DFT results

At the r2SCAN meta-GGA level, monoclinic Mn₆Fe₇ (space group Cm, no. 8) shows a volume of 12.6 Å³ per atom. At the r2SCAN meta-GGA level, MgZnGa (space group Pnma) shows a volume of 17.4 Å³ per atom. According to r2SCANh, tetragonal SrBe₈Cd₇Si₁₆As₃₂ (space group I4̄, no. 82) has a volume of 21.5 Å³ per atom. At the r2SCAN+rVV10 level, rhombohedral K₄MgBr₆ (space group R3̄c, no. 167) shows a volume of 31.7 Å³ per atom.